First-principles data

crystal  symmetry  case  theory  remark  result
IrRu7  Fm-3m  on the lattice of IrCo7  PBEsol  -  electronic density of states near the Fermi level (within about 0.2 eV) 0.711 states/eV per atom
Pt2ZnAl2  P-3m1, no. 164  under 8 GPa  HSE06  -  electronic density of states near the Fermi level (within about 0.2 eV) 0.249 states/eV per atom; Hill shear modulus 71.86 GPa; Hill Young's modulus E_H 191.8 GPa; elastic constant C11 280.9 GPa; elastic constant C12 144.5 GPa; elastic constant C13 142.3 GPa
Ti2ZnN MAX phase  -  shear strain of +3.38% between the [0001] and [11-20] directions  r2SCAN+rVV10  -  electronic density of states near the Fermi level (within about 0.2 eV) 0.496 states/eV per atom
V2CAs2  R-3m, no. 166  -0.75% isotropic strain within the (0001) plane  r2SCAN+D3(BJ)  doubtful: the average over energy may be far from the value at the Fermi level itself, and can even change the other way  electronic density of states near the Fermi level (within about 0.2 eV) 0.681 states/eV per atom